DFT (PBE) gives the (0001) hcp Zn surface [P6₃/mmc] (thickness t = 9.9 Å) (remark: doubtful) a density of states N(E) averaged over approximately EF ± 0.2 eV of 0.180 states/eV per atom. DFT (PBE) predicts that the (101) facet of SrNi₂Ge₂ (strontium nickel germanide) [I4/mmm] (thickness t = 11.5 Å) has a work function Φ of 4.34 eV. DFT (PBE) gives Mg substituting for Cd in Pd5CdSe [P4/mmm] (1 in 4) a ΔE_sub of -0.96 eV. DFT (PBE) gives a (10-10) film of Ta2C (about 8 Å thick, with W for the outermost Ta) a work function Φ of 4.04 eV. DFT (PBEsol) gives In2PSb [R3m] an elastic stiffness c44 of 21.27 GPa. DFT (PBE) predicts that half-Heusler CoTiSb has an average volume per atom of 17.0 Å³ per atom. WC gives the V-Fe-Ni compound V₆FeNi [Pm-3] a density of states N(E) averaged over approximately EF ± 0.4 eV of 0.971 states/eV per atom. DFT (PBE) gives the (110) facet of schiavinatoite (BNbO₄) (thickness t = 6.7 Å) a calculated energy gap of 2.71 eV. r2SCAN meta-GGA predicts that the (10-10) facet of TiNbC₂ (titanium niobium carbide) [R-3m] (thickness t = 3.6 Å) (remark: doubtful: it includes the strain energy of another functional's geometry) has a surface energy per unit area of 2.94 J m-2. PBE+D3(BJ) predicts that HfTi4S3Se7 [P3m1] has a formation energy per atom of -1.25 eV per atom. DFT (PBE) predicts that the (100) cristobalite-type BAsO₄ surface (thickness t = 4.5 Å) has a conduction band minimum below the vacuum level of 3.60 eV. DFT (PBEsol) gives the (11-20) facet of NbP (niobium phosphide) [P-6m2] (thickness t = 6.7 Å) a work function Φ of 3.97 eV. optB88-vdW predicts that Pt3Zn3Ge2 [Pm] has a density of states N(E) averaged over approximately EF ± 0.4 eV of 0.326 states/eV per atom. DFT (PBEsol) gives a two-dimensional structure of Sn₂Ge₂Se₃S₅ (remark: doubtful) a conduction band minimum below the vacuum level of 5.66 eV. PET-MAD-S 1.6 (machine-learned potential) predicts that the (110) surface of TlI [Fm-3m] (10.1 Å film) has a surface energy per unit area of 0.15 J m-2. DFT (PBE) gives the (11-20) facet of RuPdSi₄ (ruthenium palladium silicide) [R-3m] (thickness t = 6.0 Å) a density of states N(E) averaged over approximately EF ± 0.2 eV of 0.457 states/eV per atom.